- Ca2CuZn2P3 [P63/mmc], neutral Ca vacancy, Ca-rich: DFT-r2SCAN formation energy 2.87 eV
- Rb2HgO2 [I4/mmm], (001) surface, ending in Rb over O, from the bulk band edges: DFT-HSE06 E_vac − E_VBM 3.78 eV
- ZnInAlO4 [Cmcm], N on O's site, site 8g at 0.24 0.51 0.25: r2SCAN with HSE06 band edges number of unpaired spins in charge state 0 1, number of unpaired spins in charge state -1 0.00
- ordered ZnSiAs1.5P0.5 [C2], (110) face, terminated by half a plane of Zn, with As beneath, from the bulk band edges: DFT-r2SCAN E_vac − E_VBM 5.30 eV
- Zr0.625Ce0.375O2 [P42/nmc], random alloy: DFT-r2SCAN average nearest-neighbor distance d(Zr–O) 2.25 Å, average nearest-neighbor distance d(Ce–O) 2.34 Å
- Y3Se4 [C2/m], (100) surface, ending in half a plane of Y over 2 Se: r2SCAN+rVV10 vacuum work function 2.39 eV
- Ag2V3TeS6 [Pm], Ag–Te exchange defect, charge: 0: DFT-r2SCAN formation energy of a pair of neighbouring anti-site defects 1.11 eV
- α-SrGeO3, (110) face, terminated by half a plane of SrO2, with O beneath, from the bulk band edges: DFT-HSE06 E_vac − E_VBM 7.00 eV
- LaAlO3 [R-3c], Cu_{i} diffusion, rhombohedral, q = +1: DFT-r2SCAN migration barrier in all three dimensions 1.08 eV
- MgZnBi [C2/m]: r2SCAN+rVV10 exfoliation energy without layer relaxation 25.3 meV/Å^2, interlayer spacing in the crystal 7.29 Å, minimum interlayer atom–atom distance 3.86 Å
- zincite (ZnO), zinc monovacancy adjacent to a sodium substitutional on zinc: DFT-HSE06 metastable transition level ε(2-/-) measured from the VBM 1.22 eV, metastable transition level ε(2-/-) measured down from the CBM 1.32 eV
- feldspar-type SrGa2Si2O8, aluminum substitutional on silicon, site 8f at 0.14 0.42 0.9, in the growth that favours it most: r2SCAN with HSE06 band edges defect formation energy with E_F halfway between the VBM and CBM 1.09 eV
- calcite-type InBO3 [R-3c], interstitial In: r2SCAN with HSE06 band edges (remark: further charges may be stable) zero-phonon transition energy for hole capture by the q = +2 defect 3.08 eV, Franck-Condon shift d_FC for capture of a hole by a center of charge +2 1.29 eV, mean phonon energy of the q → q + 1 hole-capture transition with q = +2 59 meV, lower-bound estimate of the Huang–Rhys parameter S for hole trapping in charge state +2 21.8, classical activation energy for non-radiative capture of a hole by the defect with charge +2 0.62 eV, PL band maximum ħω_max for radiative capture of a VBM hole in charge state +2 1.79 eV
- ordered Mg0.5Cd0.5O [R-3m], hydrogen interstitial defect: DD-RSH-CAM transition level ε(0/+) measured from the VBM 4.02 eV, transition level ε(0/+) measured down from the CBM 0.02 eV
- Ag2Zn3F8 [C2/m], oxygen substitutional on fluorine, site 4i at 0.1 0 0.67: r2SCAN with HSE06 band edges (remark: further charges may be stable) number of unpaired spins in charge state 0 1, number of unpaired spins in charge state -1 0.00
- Al2GeSe [I-42d], aluminum monovacancy: r2SCAN with HSE06 band edges number of unpaired spins in charge state +1 0.00, number of unpaired spins in charge state 0 1, number of unpaired spins in charge state -1 0.00, number of unpaired spins in charge state -2 1
- SrSnS3 [Pnma], (001) face, S-terminated, with Sn beneath, from the bulk band edges: DFT-r2SCAN EA 5.90 eV
- LiRhIn2 [Fm-3m], (110) surface, ending in LiRhIn2 over LiRhIn2: DFT-r2SCAN isotropic surface stress f (tensile positive) 1.6 N/m
- ZnBe2Se3 [Cc], zinc antisite on the selenium site, site 4a at 0.1 0.42 0.37: DD-RSH-CAM (remark: further charges may be stable) transition level ε(+/2+) measured from the VBM 1.89 eV, transition level ε(+/2+) measured down from the CBM 2.09 eV, transition level ε(0/+) measured from the VBM 2.43 eV, transition level ε(0/+) measured down from the CBM 1.55 eV, transition level ε(-/0) measured from the VBM 2.90 eV, transition level ε(-/0) measured down from the CBM 1.07 eV
- AgV(SO4)2 [R-3], (10-14) face, O-terminated, with O and O beneath: r2SCAN+U surface relaxation Δz of the outer O atoms (relative to the slab center, outward positive) -0.16 Å
- ErPS [Pnma], (100) face, P-terminated, with ErS beneath, from the bulk band edges: DFT-r2SCAN (remark: 4f levels left out) E_vac − E_VBM 4.46 eV
- CdS [P63mc], (10-10) face, terminated by half a plane of CdS, with CdS beneath: r2SCAN+rVV10 calculated E_g,surf 0.48 eV
- ordered ScTe0.5Se0.5 [R3m], (10-11) face, Sc-terminated, with Te beneath: DFT-r2SCAN vacuum work function 2.95 eV
- HfSiO4 [I41/amd], oxygen–hafnium divacancy: PBE0 (remark: the host may rearrange around v_Hf–v_O(+2)) binding energy E_b (isolated defects minus complex) for (V_{Hf}–V_{O})^{••} from V_{Hf}^{×} + V_{O}^{••} 1.83 eV